{"compound": "hexagonal boron nitride", "system": "hydrogen in an interstitial position next to hydrogen in an interstitial position, at the measured lattice, charge -1, spin 1/2, about C2h symmetry, nucleus: B with 1 H at 1.41 Å and 3 N at 1.49 to 1.50 Å, 1.41 Å from the atom with the most spin, mean of 2 alike", "method": "hybrid DFT (HSE06)", "remark": "this charge is never the stable one; in a test radical the isotropic part was over 25% off the all-electron value", "smallest-magnitude principal value of the ¹¹B hyperfine tensor [MHz]": 32.9, "intermediate-magnitude principal value of A(¹¹B) [MHz]": 32.9, "largest-magnitude principal value of A(¹¹B) [MHz]": 83.8, "core-polarization correction to the ¹¹B Fermi-contact hyperfine coupling [MHz]": -19.4}
{"compound": "quartz (silicon(IV) oxide)", "space_group": "P3221, No. 154", "system": "aluminum on the silicon site next to boron on the silicon site, charge -1, spin 1/2, about C1 symmetry, nucleus: B with 4 O at 1.43 to 1.53 Å, part of the defect, 1.53 Å from the atom with the most spin", "method": "hybrid DFT (HSE06)", "remark": "HSE06, which gave the structure, may spread the hole too far; in a test radical the isotropic part was over 25% off the all-electron value", "smallest-magnitude principal value of the ¹¹B hyperfine tensor [MHz]": -9.93, "intermediate-magnitude principal value of A(¹¹B) [MHz]": -18.7, "largest-magnitude principal value of A(¹¹B) [MHz]": -20.6, "core-polarization correction to the ¹¹B Fermi-contact hyperfine coupling [MHz]": 1.86}
{"compound": "elemental silicon-I", "system": "substitutional boron next to chromium in an interstitial position, charge +1, spin 2, about Cs symmetry, nucleus: B with 4 Si at 2.09 to 2.19 Å and 1 Cr at 2.23 Å, part of the defect, 2.23 Å from the atom with the most spin", "method": "hybrid DFT (HSE06)", "remark": "in a test radical the isotropic part was over 25% off the all-electron value", "smallest-magnitude principal value of the ¹¹B hyperfine tensor [MHz]": -6.83, "intermediate-magnitude principal value of A(¹¹B) [MHz]": -9.30, "largest-magnitude principal value of A(¹¹B) [MHz]": -12.6, "core-polarization correction to the ¹¹B Fermi-contact hyperfine coupling [MHz]": 0.54}